DFT results

compound & case & theory & remark & free-surface segregation energy from an interstitial site in bulk Ir (negative if bound), solute on the Ir fracture surface [eV] \\
\hline
C at the Ir(111)/TaN(0001) coincidence interface with N-terminated WC-type TaN & 1 solute per 1.02 nm², 16:13 surface unit cell match, twist angle 13.9°, TaN strain 2.7% and 2.7% & r²SCAN & not checked against measurements; an idealized interface, with no sites tried inside the TaN; the fracture surfaces are metastable & -3.06 \\